{"formula": "the reaction CH3CHNHCH3* → CH3CNHCH3* + H* on Ru(0001)", "xc": "harmonic transition-state theory on optB88-vdW//rev-vdW-DF2", "remark": "the same calculation in rev-vdW-DF2 missed its lab check on barriers", "log10 of the forward rate coefficient in s⁻¹ at 200 °C": 10.4, "log10 of the forward rate coefficient in s⁻¹ at 300 °C": 10.9, "log10 of the forward rate coefficient in s⁻¹ at 400 °C": 11.2, "log10 of the reverse rate coefficient in s⁻¹ per surface site at 300 °C, for unit coverages of the reacting species": 7.7}
{"formula": "the reaction CH3CO* → CH3* + CO* on Mo(110)", "xc": "harmonic transition-state theory on r2SCAN+rVV10//rev-vdW-DF2", "remark": "the same calculation in rev-vdW-DF2 missed its lab check on barriers", "log10 of the forward rate coefficient in s⁻¹ at 200 °C": -1.1, "log10 of the forward rate coefficient in s⁻¹ at 300 °C": 1.5, "log10 of the forward rate coefficient in s⁻¹ at 400 °C": 3.3, "log10 of the reverse rate coefficient in s⁻¹ per surface site at 300 °C, for unit coverages of the reacting species": -0.6}
{"formula": "dissociation of adsorbed IrH(CO)3 into adsorbed Ir(CO)3 and H on Ir(111)", "xc": "harmonic transition-state theory on r2SCAN+rVV10//rev-vdW-DF2", "remark": "the same calculation in rev-vdW-DF2 missed its lab check on barriers", "log10 of the forward rate coefficient in s⁻¹ at 200 °C": 12.1, "log10 of the forward rate coefficient in s⁻¹ at 300 °C": 12.3, "log10 of the forward rate coefficient in s⁻¹ at 400 °C": 12.5, "log10 of the reverse rate coefficient in s⁻¹ per surface site at 300 °C, for unit coverages of the reacting species": 10.7}
{"formula": "reaction Rh(CH3C(O)CHC(CH2)O)(acac)2* → Rh(acac)2* + CH3C(O)CHC(CH2)O* on Rh(111) precovered with 15.9 Si per nm²", "case": "1.57 nm² cell, acac: acetylacetonate", "xc": "harmonic transition-state theory on rev-vdW-DF2", "remark": "this method missed its lab check on clean surfaces' barriers; the saddle has no imaginary mode on a rigid slab; the saddle is mainly another motion than the bond's breaking", "log10 of the forward rate coefficient in s⁻¹ at 200 °C": 11.8, "log10 of the forward rate coefficient in s⁻¹ at 300 °C": 12.0, "log10 of the forward rate coefficient in s⁻¹ at 400 °C": 12.1, "log10 of the reverse rate coefficient in s⁻¹ per surface site at 300 °C, for unit coverages of the reacting species": -5.6}
{"formula": "the reaction CNH* → NH* + C* on Ni/Si-terminated NiSi(111)", "xc": "harmonic transition-state theory on rev-vdW-DF2", "remark": "this method missed its lab check on barriers", "log10 of the forward rate coefficient in s⁻¹ at 200 °C": -1.9, "log10 of the forward rate coefficient in s⁻¹ at 300 °C": 0.7, "log10 of the forward rate coefficient in s⁻¹ at 400 °C": 2.6}
{"formula": "surface reaction CH2CC(ads) → CHCC(ads) + H(ads) on C49-TiSi2(021) with Si termination (lattice parameters a < c < b)", "xc": "harmonic transition-state theory on rev-vdW-DF2", "remark": "this method missed its lab check on barriers", "log10 of the forward rate coefficient in s⁻¹ at 200 °C": 4.6, "log10 of the forward rate coefficient in s⁻¹ at 300 °C": 6.0, "log10 of the forward rate coefficient in s⁻¹ at 400 °C": 7.0, "log10 of the reverse rate coefficient in s⁻¹ per surface site at 300 °C, for unit coverages of the reacting species": 3.7}
{"formula": "the reaction CH2CCHCCH* → CHCCHCCH* + H* on Al-terminated RuAl(100)", "xc": "harmonic transition-state theory on optB88-vdW//rev-vdW-DF2", "remark": "the same calculation in rev-vdW-DF2 missed its lab check on barriers", "log10 of the forward rate coefficient in s⁻¹ at 200 °C": 3.9, "log10 of the forward rate coefficient in s⁻¹ at 300 °C": 5.5, "log10 of the forward rate coefficient in s⁻¹ at 400 °C": 6.7, "log10 of the reverse rate coefficient in s⁻¹ per surface site at 300 °C, for unit coverages of the reacting species": 4.9, "log10 of the reactive sticking coefficient at 300 °C": 0.0}
{"formula": "Hf(NH)I(ad) → Hf(HI)N(ad) on HfN(100) (Hf/N-terminated)", "xc": "harmonic transition-state theory on rev-vdW-DF2", "remark": "this method missed its lab check on barriers; the program warned about an electronic state", "log10 of the forward rate coefficient in s⁻¹ at 200 °C": -20.9, "log10 of the forward rate coefficient in s⁻¹ at 300 °C": -14.8, "log10 of the forward rate coefficient in s⁻¹ at 400 °C": -10.6, "log10(k_−1/s⁻¹), reverse step, T = 300 °C": 10.8}
{"formula": "scission of surface-bound Al(CH3)F2 into surface-bound AlF2 and CH3 on the Al/Ir termination of IrAl(110)", "xc": "harmonic transition-state theory on rev-vdW-DF2", "remark": "this method missed its lab check on barriers; an earlier saddle may be higher; only an estimate, as no saddle converged", "log10 of the forward rate coefficient in s⁻¹ at 200 °C": 10.5, "log10 of the forward rate coefficient in s⁻¹ at 300 °C": 10.8, "log10 of the forward rate coefficient in s⁻¹ at 400 °C": 11.1, "log10 of the reverse rate coefficient in s⁻¹ per surface site at 300 °C, for unit coverages of the reacting species": 9.3, "log10 of the reactive sticking coefficient at 300 °C": 0.0}
{"formula": "dissociation of adsorbed SiH2Cl into adsorbed SiH2 and Cl on Cu(111)", "xc": "harmonic transition-state theory on optB88-vdW//rev-vdW-DF2", "remark": "the same calculation in rev-vdW-DF2 missed its lab check on barriers", "log10 of the forward rate coefficient in s⁻¹ at 200 °C": 8.9, "log10 of the forward rate coefficient in s⁻¹ at 300 °C": 9.5, "log10 of the forward rate coefficient in s⁻¹ at 400 °C": 10.0, "log10 of the reverse rate coefficient in s⁻¹ per surface site at 300 °C, for unit coverages of the reacting species": 10.4}
{"formula": "Al(CH2CHCH2)Cl* dissociation to Al(CH2CHCH2)* + Cl* on the RhAl(110) surface exposing both Al and Rh", "xc": "harmonic transition-state theory on RPBE//rev-vdW-DF2", "log10 of the forward rate coefficient in s⁻¹ at 200 °C": 8.2, "log10 of the forward rate coefficient in s⁻¹ at 300 °C": 9.1, "log10 of the forward rate coefficient in s⁻¹ at 400 °C": 9.7, "log10 of the reverse rate coefficient in s⁻¹ per surface site at 300 °C, for unit coverages of the reacting species": 12.2}
{"formula": "oxygen transfer to the surface (CO2* → CO* + O*) on tetragonal MoSi2(112) with Si termination and an initial O adatom density of 7.3 nm⁻²", "case": "1.24 nm² cell", "xc": "harmonic transition-state theory on rev-vdW-DF2", "remark": "this method missed its lab check on clean surfaces' barriers; the surface itself rearranges; the layer rearranges into a lower form than its reference; the layer has a lower arrangement that the search missed; counts from the reactant's rearranged layer; the top may be too high, as its layer is in a higher form than the reactant's; may include a further rebuilding of the surface; only an estimate, as no saddle converged", "log10 of the forward rate coefficient in s⁻¹ at 200 °C": 2.2, "log10 of the forward rate coefficient in s⁻¹ at 300 °C": 4.1, "log10 of the forward rate coefficient in s⁻¹ at 400 °C": 5.4, "log10 of the reverse rate coefficient in s⁻¹ per surface site at 300 °C, for unit coverages of the reacting species": -3.2}
{"formula": "the reaction SiH2Cl* → SiHCl* + H* on Si-terminated tetragonal WSi2(112)", "xc": "harmonic transition-state theory on RPBE//rev-vdW-DF2", "log10 of the forward rate coefficient in s⁻¹ at 200 °C": 6.1, "log10 of the forward rate coefficient in s⁻¹ at 300 °C": 7.1, "log10 of the forward rate coefficient in s⁻¹ at 400 °C": 7.8, "log10 of the reverse rate coefficient in s⁻¹ per surface site at 300 °C, for unit coverages of the reacting species": 5.4}